Calculations on a polar o-phase (Pca21) HfO₂ (010) film with 6 layers of metal ions and vacuum on both sides (polar axis c, 2×1 cell, bare, doped with 2 La for Hf and 1 O vacancy per 53 Å² cell, dopants in the outermost cation layer at the face with the higher vacuum level before doping) with PBEsol on r2SCAN+rVV10 geometries (remark: the same calculation in r2SCAN+rVV10 missed its lab check; includes a lasting rearrangement of the host; includes the doped film's leaving its phase with the dopants in the middle) yield a segregation energy from the film's middle (negative if favorable) of -0.238 eV per La.
With LDA on r2SCAN+rVV10 geometries, we obtain for a slab model of the monoclinic ZrO₂ (001) surface (P21/c, free-standing, 6 cation layers) (2×1 cell, bare, doped with 2 La for Zr and 1 O vacancy per 54 Å² cell, dopants in the second cation layer) (remark: the same calculation in r2SCAN+rVV10 missed its lab check; includes a lasting rearrangement of the host; the doped film is only metastable with the dopants in the middle) a segregation energy from the film's middle (negative if favorable) of -0.618 eV per La.
With one-shot HSE06 on r2SCAN+rVV10 orbitals and geometries, we obtain for an unsupported (001) nanosheet comprising 6 cationic layers of antipolar Pbca-Hf₀.₅Zr₀.₅O₂ (indexed on a 10.0 × 5.2 × 5.1 Å cell, Hf and Zr in alternate planes, bare, doped with 2 La for Hf and 1 O vacancy per 53 Å² cell, dopants in the outermost cation layer) (remark: the same calculation in r2SCAN+rVV10 missed its lab check; the doped film is only metastable with the dopants in the middle) a segregation energy from the film's middle (negative if favorable) of -1.235 eV per La.